{"formula": "cubic Rb2TeCl6(110) with a cubic PbSe(110) overlayer", "xc": "r²SCAN+rVV10 with HSE06 band edges", "band offset VBM(PbSe) − VBM(Rb2TeCl6) [eV]": 1.84, "band offset CBM(PbSe) − CBM(Rb2TeCl6) [eV]": -0.928}
{"formula": "SiO2(110) [I-42d] with a cubic ZnS(110) overlayer", "xc": "r²SCAN+rVV10 with HSE06 band edges", "band offset VBM(ZnS) − VBM(SiO2) [eV]": 2.83, "band offset CBM(ZnS) − CBM(SiO2) [eV]": -1.59, "experiment": "the interface of SiO2 with ZnS: valence band offset 2.8 eV (ZnS's edge is the higher, (111) face)"}
{"formula": "tetragonal SrO2(001) with a tetragonal AlInAs2(100) [zincblende (110)] overlayer", "xc": "r²SCAN+rVV10 with HSE06 band edges", "band offset VBM(AlInAs2) − VBM(SrO2) [eV]": 0.675, "band offset CBM(AlInAs2) − CBM(SrO2) [eV]": -2.63}
{"formula": "cubic BaZrO3(110) with a cubic GaSb(110) overlayer, fit 4", "xc": "r²SCAN+rVV10 with HSE06 band edges", "band offset VBM(GaSb) − VBM(BaZrO3) [eV]": 3.99, "band offset CBM(GaSb) − CBM(BaZrO3) [eV]": -0.0797}
{"formula": "Fm-3m Cs2PbCl6(110) on Cc Cu2SnS3(010)", "xc": "r²SCAN+rVV10 with HSE06 band edges", "band offset VBM(Cs2PbCl6) − VBM(Cu2SnS3) [eV]": -1.55, "band offset CBM(Cs2PbCl6) − CBM(Cu2SnS3) [eV]": 0.272}
{"formula": "orthorhombic GeSe(100) with a cubic AlAs(110) overlayer", "xc": "r²SCAN+rVV10 with HSE06 band edges", "band offset VBM(AlAs) − VBM(GeSe) [eV]": -0.527, "band offset CBM(AlAs) − CBM(GeSe) [eV]": 0.121}
{"formula": "Pmc21 AlInN2(100) [wurtzite (11-20)] on Fddd Ag2SeO4(001)", "xc": "r²SCAN+rVV10 with HSE06 band edges", "band offset VBM(AlInN2) − VBM(Ag2SeO4) [eV]": 0.218, "band offset CBM(AlInN2) − CBM(Ag2SeO4) [eV]": 0.699}
{"formula": "F-43m InP(110) on R-3m B(11-20)", "xc": "r²SCAN+rVV10 with HSE06 band edges", "band offset VBM(InP) − VBM(B) [eV]": -0.984, "band offset CBM(InP) − CBM(B) [eV]": -1.66}
{"formula": "monoclinic BiVO4(010) with a SiO2(001) [P41212] overlayer", "xc": "r²SCAN+rVV10 with HSE06 band edges", "band offset VBM(SiO2) − VBM(BiVO4) [eV]": -1.42, "band offset CBM(SiO2) − CBM(BiVO4) [eV]": 3.00}
{"formula": "Fm-3m K2PdCl6(111) on Fd-3m Si(111)", "xc": "r²SCAN+rVV10 with HSE06 band edges", "band offset VBM(K2PdCl6) − VBM(Si) [eV]": -0.833, "band offset CBM(K2PdCl6) − CBM(Si) [eV]": 0.189}
{"formula": "tetragonal InGaAs2(100) [zincblende (110)] with a tetragonal AlInAs2(100) [zincblende (110)] overlayer", "xc": "r²SCAN+rVV10 with HSE06 band edges", "band offset VBM(AlInAs2) − VBM(InGaAs2) [eV]": -0.298, "band offset CBM(AlInAs2) − CBM(InGaAs2) [eV]": 0.541}
{"formula": "cubic ZnTe(110) with a rhombohedral MgAl2Se4(0001) overlayer", "xc": "r²SCAN+rVV10 with HSE06 band edges", "band offset VBM(MgAl2Se4) − VBM(ZnTe) [eV]": -0.114, "band offset CBM(MgAl2Se4) − CBM(ZnTe) [eV]": -0.190}
{"formula": "Fm-3m KI(100) on F-43m GaAs(100), fit 2", "xc": "r²SCAN+rVV10 with HSE06 band edges", "band offset VBM(KI) − VBM(GaAs) [eV]": -2.02, "band offset CBM(KI) − CBM(GaAs) [eV]": 1.39}
{"formula": "cubic Si(100) with a tetragonal InGaSb2(001) [zincblende (100)] overlayer, fit 2", "xc": "r²SCAN+rVV10 with HSE06 band edges", "band offset VBM(InGaSb2) − VBM(Si) [eV]": 0.446, "band offset CBM(InGaSb2) − CBM(Si) [eV]": -0.558}
{"formula": "P-3m1 TiS2(0001) on Pbcm CaNb2O4(010)", "xc": "r²SCAN+rVV10 with HSE06 band edges", "band offset VBM(TiS2) − VBM(CaNb2O4) [eV]": -0.240, "band offset CBM(TiS2) − CBM(CaNb2O4) [eV]": -1.72}
{"formula": "hexagonal CaAgAs(10-10) with a trigonal HfSe2(0001) overlayer", "xc": "r²SCAN+rVV10 with HSE06 band edges", "band offset VBM(HfSe2) − VBM(CaAgAs) [eV]": -0.855}